We ran PET-OMAD-S (machine-learned potential) on tetragonal NaLaTa2O6 (P4/mmm) ((110) plane strained biaxially by -1%) and found that its energy relative to the unstrained cell is 2.245 meV/atom and its mean in-plane stress, positive in tension is -2.948 GPa.